Computed values

[r2SCAN] AuMo8Na15O32 (#12), (110) slab: surface energy γ = 0.56 J/m^2
[r2SCAN] B3BeBiO7 (#7), (010) slab: surface energy γ = 1.06 J/m^2
[r2SCAN] Ac3O4 (#220), (211) slab: surface energy γ = 0.10 J/m^2
[r2SCAN+rVV10] Bi2Ca9Te6 (#14), (10-1) slab: surface energy γ = 0.52 J/m^2